Simulation summary

When N vacancy close to the GaN(0001)/Al₂SiO₅ interface (0.8 Å deep in GaN from interface 2, the N-polar (0001̄) face of GaN in contact with Al₂SiO₅, coordinated by 3 Ga and 1 Si) is calculated with HISS (remark: one site in one model; not converged with the cell's size; the same calculation in HSE06 missed its lab check), the effective correlation energy U (charge -2) is 0.25 eV.
We ran r2SCAN meta-GGA on interstitial H near the interface of nitrided SiO2 on Si(110) (5.1 Å into the amorphous SiO2 from interface 2, bonded to 1 O at charge +1, bonded to 1 Si at charge -1) (remark: one site in one model; its depth differs with its charge; the same calculation in HSE06 missed its lab check) and found that its effective correlation energy U (charge 0) is -1.83 eV.
We ran r2SCAN meta-GGA on a near-interface interstitial O atom in the Al₂O₃-on-GaN(0001) stack (0.1 Å into the amorphous Al2O3 from interface 2, the N face, (000-1), of GaN against Al2O3, bonded to 3 Al at charge 0, bonded to 3 Al at charge -2) (remark: one site in one model; includes a wider rearrangement of the stack; the defect moves or rebonds away from this site; not converged with the cell's size; its depth differs with its charge; the same calculation in HSE06 missed its lab check) and found that its effective correlation energy U (charge -1) is -0.42 eV.
When V_O near the SiO₂/4H-SiC(11̄00) interface (a-SiO₂ side, 2.0 Å from interface 1, site with 2 Si nearest neighbors) is calculated with HSE06 hybrid DFT (remark: one site in one model; a nearby site is lower; a lower state of another sort isn't counted; this method missed its lab check), the effective correlation energy U (charge +1) is -0.60 eV.